Relaxed structures from a DFT study of these cases, among others:
- a bilayer of SnSSe (Se-Sn-S from the bottom) on ZrSe2 in AbC AbC stacking; sites lettered from the bottom, anions in capitals, strained to a common lattice
- a bilayer of SnSSe (Se-Sn-S from the bottom) on ZrSe2 in AbC BcA stacking; sites lettered from the bottom, anions in capitals, strained to a common lattice
- a bilayer of SnSSe (Se-Sn-S from the bottom) on ZrSe2 midway between AbC AbC and AbC BcA stacking; sites lettered from the bottom, anions in capitals, strained to a common lattice
- a bilayer of SnSSe (Se-Sn-S from the bottom) on ZrSe2 in AbC CaB stacking; sites lettered from the bottom, anions in capitals, strained to a common lattice
- a bilayer of SnSSe (Se-Sn-S from the bottom) on ZrSe2 sliding from AbC AbC to AbC BcA stacking; sites lettered from the bottom, anions in capitals, strained to a common lattice
- a bilayer of SnSSe (Se-Sn-S from the bottom) on ZrSe2 with its upper layer shifted 1/6 of the cell's long diagonal from AbC CaB stacking; sites lettered from the bottom, anions in capitals, strained to a common lattice
- a bilayer of SnSSe (Se-Sn-S from the bottom) on ZrSe2 with its upper layer shifted 5/12 of the cell's long diagonal from AbC CaB stacking; sites lettered from the bottom, anions in capitals, strained to a common lattice
- a bilayer of SnSSe (Se-Sn-S from the bottom) on ZrSe2 with its upper layer shifted 7/12 of the cell's long diagonal from AbC CaB stacking; sites lettered from the bottom, anions in capitals, strained to a common lattice

They can include metastable forms, forms that only their symmetry keeps from distorting, and reference structures, such as a clean host or a free molecule. Many lattices were held, and may come from another functional.

A free-standing sheet (1 S, 1 Se and 1 Sn atoms), relaxed in r2SCAN+rVV10:
3
Lattice="3.2585 -1.8813 0 3.2585 1.8813 0 0 0 18" pbc="T T F"
S 0 0 7.486
Sn 2.172 0 8.924
Se 4.345 0 10.514

A free-standing sheet (1 S, 3 Se, 1 Sn and 1 Zr atoms), relaxed in r2SCAN+rVV10:
6
Lattice="3.2585 -1.8813 0 3.2585 1.8813 0 0 0 24" pbc="T T F"
Se 0 0 7.027
Zr 2.172 0 8.608
Se 4.345 0 10.189
Se 4.345 0 13.942
Sn 0 0 15.536
S 2.172 0 16.974

A free-standing sheet (1 S, 3 Se, 1 Sn and 1 Zr atoms), relaxed in r2SCAN+rVV10 with the layers' lateral shift held:
6
Lattice="3.2585 -1.8813 0 3.2585 1.8813 0 0 0 24" pbc="T T F"
Se 0.001 0 7.161
Zr 2.175 0 8.742
Se 4.34 0 10.323
Se 5.442 0 13.808
Sn 1.082 0 15.402
S 3.251 0 16.841

A free-standing sheet (1 S, 3 Se, 1 Sn and 1 Zr atoms), relaxed in r2SCAN+rVV10:
6
Lattice="3.2585 -1.8813 0 3.2585 1.8813 0 0 0 24" pbc="T T F"
Se 0 0 7.347
Zr 2.172 0 8.929
Se 4.345 0 10.511
Se 0 0 13.622
Sn 2.172 0 15.214
S 4.345 0 16.653

A free-standing sheet (1 S, 3 Se, 1 Sn and 1 Zr atoms), relaxed in r2SCAN+rVV10 with the layers' lateral shift held:
6
Lattice="3.2585 -1.8813 0 3.2585 1.8813 0 0 0 24" pbc="T T F"
Se -0.001 0 7.313
Zr 2.171 0 8.894
Se 4.347 0 10.476
Se 0.535 0 13.657
Sn 2.718 0 15.249
S 4.893 0 16.688

A free-standing sheet (1 S, 3 Se, 1 Sn and 1 Zr atoms), relaxed in r2SCAN+rVV10 with the layers' lateral shift held:
6
Lattice="3.2585 -1.8813 0 3.2585 1.8813 0 0 0 24" pbc="T T F"
Se 0 0 7.276
Zr 2.171 0 8.857
Se 4.345 0 10.439
Se 1.081 0 13.693
Sn 3.26 0 15.287
S 5.434 0 16.725

A free-standing sheet (1 S, 3 Se, 1 Sn and 1 Zr atoms), relaxed in r2SCAN+rVV10 with the layers' lateral shift held:
6
Lattice="3.2585 -1.8813 0 3.2585 1.8813 0 0 0 24" pbc="T T F"
Se 0.001 0 7.282
Zr 2.172 0 8.862
Se 4.344 0 10.445
Se 1.629 0 13.687
Sn 3.802 0 15.281
S 5.974 0 16.719

A free-standing sheet (1 S, 3 Se, 1 Sn and 1 Zr atoms), relaxed in r2SCAN+rVV10:
6
Lattice="3.2585 -1.8813 0 3.2585 1.8813 0 0 0 24" pbc="T T F"
Se 0 0 7.301
Zr 2.172 0 8.881
Se 4.345 0 10.465
Se 2.172 0 13.668
Sn 4.345 0 15.262
S 0 0 16.699

A free-standing sheet (1 S, 3 Se, 1 Sn and 1 Zr atoms), relaxed in r2SCAN+rVV10 with the layers' lateral shift held:
6
Lattice="3.2585 -1.8813 0 3.2585 1.8813 0 0 0 24" pbc="T T F"
Se 6.515 0 7.151
Zr 2.171 0 8.732
Se 4.348 0 10.313
Se 3.251 0 13.818
Sn 5.433 0 15.412
S 1.091 0 16.85

A free-standing sheet (1 S, 1 Se and 1 Sn atoms), relaxed in rev-vdW-DF2:
3
Lattice="3.259 -1.8816 0 3.259 1.8816 0 0 0 18" pbc="T T F"
S 0 0 7.457
Sn 2.173 0 8.922
Se 4.345 0 10.543

A free-standing sheet (1 S, 3 Se, 1 Sn and 1 Zr atoms), relaxed in rev-vdW-DF2:
6
Lattice="3.259 -1.8816 0 3.259 1.8816 0 0 0 24" pbc="T T F"
Se 0 0 7.044
Zr 2.173 0 8.637
Se 4.345 0 10.23
Se 4.345 0 13.865
Sn 0 0 15.491
S 2.173 0 16.957

A free-standing sheet (1 S, 3 Se, 1 Sn and 1 Zr atoms), relaxed in rev-vdW-DF2 with the layers' lateral shift held:
6
Lattice="3.259 -1.8816 0 3.259 1.8816 0 0 0 24" pbc="T T F"
Se 0.001 0 7.182
Zr 2.176 0 8.776
Se 4.341 0 10.369
Se 5.447 0 13.726
Sn 1.082 0 15.353
S 3.249 0 16.819

A free-standing sheet (1 S, 3 Se, 1 Sn and 1 Zr atoms), relaxed in rev-vdW-DF2:
6
Lattice="3.259 -1.8816 0 3.259 1.8816 0 0 0 24" pbc="T T F"
Se 0 0 7.366
Zr 2.173 0 8.959
Se 4.345 0 10.557
Se 0 0 13.543
Sn 2.173 0 15.168
S 4.345 0 16.633

A free-standing sheet (1 S, 3 Se, 1 Sn and 1 Zr atoms), relaxed in rev-vdW-DF2 with the layers' lateral shift held:
6
Lattice="3.259 -1.8816 0 3.259 1.8816 0 0 0 24" pbc="T T F"
Se 0 0 7.335
Zr 2.171 0 8.928
Se 4.348 0 10.524
Se 0.532 0 13.574
Sn 2.72 0 15.2
S 4.896 0 16.665

A free-standing sheet (1 S, 3 Se, 1 Sn and 1 Zr atoms), relaxed in rev-vdW-DF2 with the layers' lateral shift held:
6
Lattice="3.259 -1.8816 0 3.259 1.8816 0 0 0 24" pbc="T T F"
Se 0.001 0 7.294
Zr 2.171 0 8.886
Se 4.346 0 10.482
Se 1.078 0 13.615
Sn 3.262 0 15.242
S 5.437 0 16.707

A free-standing sheet (1 S, 3 Se, 1 Sn and 1 Zr atoms), relaxed in rev-vdW-DF2 with the layers' lateral shift held:
6
Lattice="3.259 -1.8816 0 3.259 1.8816 0 0 0 24" pbc="T T F"
Se 0.001 0 7.295
Zr 2.172 0 8.887
Se 4.345 0 10.484
Se 1.628 0 13.614
Sn 3.802 0 15.241
S 5.976 0 16.705

A free-standing sheet (1 S, 3 Se, 1 Sn and 1 Zr atoms), relaxed in rev-vdW-DF2:
6
Lattice="3.259 -1.8816 0 3.259 1.8816 0 0 0 24" pbc="T T F"
Se 0 0 7.314
Zr 2.173 0 8.905
Se 4.345 0 10.503
Se 2.173 0 13.595
Sn 4.345 0 15.223
S 0 0 16.687

A free-standing sheet (1 S, 3 Se, 1 Sn and 1 Zr atoms), relaxed in rev-vdW-DF2 with the layers' lateral shift held:
6
Lattice="3.259 -1.8816 0 3.259 1.8816 0 0 0 24" pbc="T T F"
Se 6.516 0 7.166
Zr 2.172 0 8.759
Se 4.348 0 10.353
Se 3.251 0 13.743
Sn 5.434 0 15.37
S 1.092 0 16.835

A free-standing sheet (2 Se and 1 Zr atoms), relaxed in optB86b-vdW:
3
Lattice="3.2535 -1.8784 0 3.2535 1.8784 0 0 0 18" pbc="T T F"
Se 0 0 7.405
Zr 2.169 0 9
Se 4.338 0 10.595

A free-standing sheet (1 S, 3 Se, 1 Sn and 1 Zr atoms), relaxed in optB86b-vdW:
6
Lattice="3.2535 -1.8784 0 3.2535 1.8784 0 0 0 24" pbc="T T F"
Se 0 0 7.041
Zr 2.169 0 8.637
Se 4.338 0 10.232
Se 4.338 0 13.868
Sn 0 0 15.494
S 2.169 0 16.961

A free-standing sheet (1 S, 3 Se, 1 Sn and 1 Zr atoms), relaxed in optB86b-vdW with the layers' lateral shift held:
6
Lattice="3.2535 -1.8784 0 3.2535 1.8784 0 0 0 24" pbc="T T F"
Se 0.001 0 7.177
Zr 2.173 0 8.773
Se 4.333 0 10.369
Se 5.437 0 13.731
Sn 1.08 0 15.358
S 3.243 0 16.824

A free-standing sheet (1 S, 3 Se, 1 Sn and 1 Zr atoms), relaxed in optB86b-vdW:
6
Lattice="3.2535 -1.8784 0 3.2535 1.8784 0 0 0 24" pbc="T T F"
Se 0 0 7.36
Zr 2.169 0 8.956
Se 4.338 0 10.556
Se 0 0 13.548
Sn 2.169 0 15.173
S 4.338 0 16.639

A free-standing sheet (1 S, 3 Se, 1 Sn and 1 Zr atoms), relaxed in optB86b-vdW with the layers' lateral shift held:
6
Lattice="3.2535 -1.8784 0 3.2535 1.8784 0 0 0 24" pbc="T T F"
Se 0 0 7.328
Zr 2.167 0 8.924
Se 4.34 0 10.522
Se 0.532 0 13.58
Sn 2.715 0 15.206
S 4.887 0 16.672

A free-standing sheet (1 S, 3 Se, 1 Sn and 1 Zr atoms), relaxed in optB86b-vdW with the layers' lateral shift held:
6
Lattice="3.2535 -1.8784 0 3.2535 1.8784 0 0 0 24" pbc="T T F"
Se 0.001 0 7.288
Zr 2.167 0 8.883
Se 4.339 0 10.482
Se 1.077 0 13.62
Sn 3.256 0 15.247
S 5.428 0 16.713

A free-standing sheet (1 S, 3 Se, 1 Sn and 1 Zr atoms), relaxed in optB86b-vdW with the layers' lateral shift held:
6
Lattice="3.2535 -1.8784 0 3.2535 1.8784 0 0 0 24" pbc="T T F"
Se 0.001 0 7.289
Zr 2.169 0 8.884
Se 4.337 0 10.483
Se 1.625 0 13.619
Sn 3.796 0 15.246
S 5.966 0 16.711

A free-standing sheet (1 S, 3 Se, 1 Sn and 1 Zr atoms), relaxed in optB86b-vdW:
6
Lattice="3.2535 -1.8784 0 3.2535 1.8784 0 0 0 24" pbc="T T F"
Se 0 0 7.307
Zr 2.169 0 8.901
Se 4.338 0 10.502
Se 2.169 0 13.601
Sn 4.338 0 15.228
S 0 0 16.693

A free-standing sheet (1 S, 3 Se, 1 Sn and 1 Zr atoms), relaxed in optB86b-vdW with the layers' lateral shift held:
6
Lattice="3.2535 -1.8784 0 3.2535 1.8784 0 0 0 24" pbc="T T F"
Se 6.505 0 7.161
Zr 2.168 0 8.757
Se 4.341 0 10.353
Se 3.246 0 13.747
Sn 5.425 0 15.374
S 1.09 0 16.84

A free-standing sheet (1 S, 3 Se, 1 Sn and 1 Zr atoms), relaxed in LDA:
6
Lattice="3.2064 -1.8512 0 3.2064 1.8512 0 0 0 24" pbc="T T F"
Se 0 0 7.133
Zr 2.138 0 8.711
Se 4.275 0 10.289
Se 4.275 0 13.815
Sn 0 0 15.421
S 2.138 0 16.87

A free-standing sheet (1 S, 3 Se, 1 Sn and 1 Zr atoms), relaxed in LDA with the layers' lateral shift held:
6
Lattice="3.2064 -1.8512 0 3.2064 1.8512 0 0 0 24" pbc="T T F"
Se 0.001 0 7.281
Zr 2.14 0 8.859
Se 4.272 0 10.439
Se 5.358 0 13.665
Sn 1.065 0 15.273
S 3.196 0 16.721

A free-standing sheet (1 S, 3 Se, 1 Sn and 1 Zr atoms), relaxed in LDA:
6
Lattice="3.2064 -1.8512 0 3.2064 1.8512 0 0 0 24" pbc="T T F"
Se 0 0 7.481
Zr 2.138 0 9.059
Se 4.275 0 10.645
Se 0 0 13.465
Sn 2.138 0 15.07
S 4.275 0 16.518

A free-standing sheet (1 S, 3 Se, 1 Sn and 1 Zr atoms), relaxed in LDA with the layers' lateral shift held:
6
Lattice="3.2064 -1.8512 0 3.2064 1.8512 0 0 0 24" pbc="T T F"
Se 0 0 7.447
Zr 2.136 0 9.024
Se 4.277 0 10.609
Se 0.523 0 13.498
Sn 2.676 0 15.106
S 4.818 0 16.553

A free-standing sheet (1 S, 3 Se, 1 Sn and 1 Zr atoms), relaxed in LDA with the layers' lateral shift held:
6
Lattice="3.2064 -1.8512 0 3.2064 1.8512 0 0 0 24" pbc="T T F"
Se 0.001 0 7.404
Zr 2.134 0 8.98
Se 4.277 0 10.565
Se 1.059 0 13.542
Sn 3.21 0 15.15
S 5.351 0 16.597

A free-standing sheet (1 S, 3 Se, 1 Sn and 1 Zr atoms), relaxed in LDA with the layers' lateral shift held:
6
Lattice="3.2064 -1.8512 0 3.2064 1.8512 0 0 0 24" pbc="T T F"
Se 0.001 0 7.401
Zr 2.136 0 8.976
Se 4.275 0 10.562
Se 1.601 0 13.545
Sn 3.742 0 15.153
S 5.88 0 16.6

A free-standing sheet (1 S, 3 Se, 1 Sn and 1 Zr atoms), relaxed in LDA:
6
Lattice="3.2064 -1.8512 0 3.2064 1.8512 0 0 0 24" pbc="T T F"
Se 0 0 7.419
Zr 2.138 0 8.993
Se 4.275 0 10.58
Se 2.138 0 13.527
Sn 4.275 0 15.136
S 0 0 16.582

A free-standing sheet (1 S, 3 Se, 1 Sn and 1 Zr atoms), relaxed in LDA with the layers' lateral shift held:
6
Lattice="3.2064 -1.8512 0 3.2064 1.8512 0 0 0 24" pbc="T T F"
Se 6.411 0 7.263
Zr 2.138 0 8.841
Se 4.277 0 10.421
Se 3.2 0 13.683
Sn 5.346 0 15.291
S 1.073 0 16.739

A free-standing sheet (1 S, 3 Se, 1 Sn and 1 Zr atoms), relaxed in r2SCAN+rVV10 with the layers' lateral shift held:
6
Lattice="3.2585 -1.8813 0 3.2585 1.8813 0 0 0 24" pbc="T T F"
Se 3.259 1.879 7.227
Zr 2.171 -0.002 8.808
Se 4.345 0.004 10.39
Se 1.082 0.46 13.741
Sn 3.26 0.474 15.335
S 5.433 0.477 16.773
